First-principles data

We ran GGA-PBE on Hf4Mo3C3N4 in I4mm and found that its density of states within about 0.4 eV of the Fermi level is 0.531 states/eV per atom.
When Ag3 Al4 Au3 La2 in No. 38 (with the lattice vectors of La₂Ag₃Cu₃Al₄) is calculated with GGA-PBEsol, the density of states within about 0.4 eV of the Fermi level is 0.426 states/eV per atom.
When AlB5N5P in P3m1 is calculated with PBE+D3(BJ), the density of states within about 0.4 eV of the Fermi level is 0.279 states/eV per atom.
When Mo1 S1 Se1 Te2 V1 in No. 156 (external pressure of 0.5 GPa) is calculated with LDA, the density of states within about 0.4 eV of the Fermi level is 0.383 states/eV per atom, the spin polarisation near the Fermi level is -19.47 % and the largest spin moment on one atom is 0.700 μB.
When C4 Mo3 Nb1 Ta4 in No. 6 is calculated with GGA-PBEsol, the density of states within about 0.4 eV of the Fermi level is 0.390 states/eV per atom.
We ran rev-vdW-DF2 on AlSb2PTe5 in P3m1 and found that its density of states within about 0.4 eV of the Fermi level is 0.373 states/eV per atom.
We ran GGA-PBEsol on Co8 Nb1 Ta1 Ti2 in No. 160 (ε_[112̄0] = +1.5%, uniaxial) and found that its density of states within about 0.4 eV of the Fermi level is 1.414 states/eV per atom, its energy relative to the unstrained cell is 2.723 meV/atom and its uniaxial stress, positive in tension is 4.981 GPa.
We ran vdW-DF-cx on Ag1 Co1 Ga1 in No. 156 (collinear AFM, moments changing sign from one (101̄0) plane to the next) and found that its density of states within about 0.4 eV of the Fermi level is 0.934 states/eV per atom, its largest spin moment on one atom is 0.001 μB and its energy relative to the ferromagnetic start is 34.60 meV per Co atom.
When Mg1 O8 Ti4 in No. 166 is calculated with GGA-PBEsol, the density of states within about 0.4 eV of the Fermi level is 0.334 states/eV per atom.
When Co1 Ni4 Pt3 Si8 in No. 8 (ε_[001] = -1.5%, uniaxial) is calculated with r2SCAN+rVV10, the density of states within about 0.4 eV of the Fermi level is 0.260 states/eV per atom, the energy relative to the unstrained cell is 1.893 meV/atom and the uniaxial stress, positive in tension is -3.041 GPa.
We ran LAK on V4AlC3 MAX phase in P63/mmc (+4.5% biaxial strain in the (0001) plane) and found that its density of states within about 0.4 eV of the Fermi level is 0.534 states/eV per atom.
We ran LDA on WMo3SeTe7 in Pm and found that its density of states within about 0.4 eV of the Fermi level is 0.342 states/eV per atom.
When C1 Ta1 in No. 186 is calculated with GGA-PBE, the density of states within about 0.4 eV of the Fermi level is 0.368 states/eV per atom.
When Pd3Bi2Se2 in C2/m is calculated with rVV10, the density of states within about 0.4 eV of the Fermi level is 0.343 states/eV per atom.
We ran r²SCAN on Al1 C1 Mn3 in No. 221 (in the ferromagnetic phase) and found that its density of states within about 0.4 eV of the Fermi level is 0.510 states/eV per atom, its spin polarisation near the Fermi level is -25.69 % and its largest spin moment on one atom is 2.703 μB. As measured, Al1 C1 Mn3 (perovskite type, Pm-3m) has an ordered moment of 1.25 μB (for Mn).
When Hf1 Ti2 W8 Zr1 in No. 156 (-1.2% isotropic strain within the (0001) plane) is calculated with GGA-PBEsol, the density of states within about 0.4 eV of the Fermi level is 0.593 states/eV per atom.
When Ge6 Nb5 Ti5 in No. 38 (ε_[100] = +1.2%, uniaxial) is calculated with GGA-PBE, the density of states within about 0.4 eV of the Fermi level is 0.728 states/eV per atom.
When Fe2 Rb1 S3 in No. 63 (ε_[100] = +0.8%, uniaxial) is calculated with GGA-PBE, the density of states within about 0.4 eV of the Fermi level is 0.628 states/eV per atom, the spin polarisation near the Fermi level is -10.01 %, the largest spin moment on one atom is 0.364 μB, the energy relative to the unstrained cell is 0.058 meV/atom and the uniaxial stress, positive in tension is 0.170 GPa.
We ran TPSS on O4 Ru1 Ti1 in No. 14 ([001]–[010] shear strain: +3.38%) and found that its density of states within about 0.4 eV of the Fermi level is 0.533 states/eV per atom, its spin polarisation near the Fermi level is -28.31 % and its largest spin moment on one atom is 0.848 μB.
We ran optB88-vdW on Ba2 Fe4 S3 Se3 in No. 38 ([010]–[001] shear strain: +4.5%) (remark: doubtful) and found that its density of states within about 0.4 eV of the Fermi level is 0.661 states/eV per atom.
When Al1 Ga3 In2 P6 in No. 8 (external pressure of 3 GPa) is calculated with r²SCAN (remark: doubtful: the average over energy may be far from the value at the Fermi level itself, and can even change the other way), the density of states within about 0.4 eV of the Fermi level is 0.241 states/eV per atom.
We ran LDA on Hf3NbS8 in P2/m (-1.5% uniaxial strain along [010]) and found that its density of states within about 0.4 eV of the Fermi level is 0.245 states/eV per atom.
We ran GGA-PBEsol on Ga2 Li1 Pd1 in No. 123 (P4/mmm-ordered, unlike-pair fraction 67%) and found that its density of states within about 0.4 eV of the Fermi level is 0.330 states/eV per atom and its energy relative to the Fm-3m order is 89.18 meV/atom.
We ran TPSS on Co3 Ge1 Ni5 Si3 in No. 6 ([001]–[100] shear strain: +2.25%) and found that its density of states within about 0.4 eV of the Fermi level is 0.622 states/eV per atom.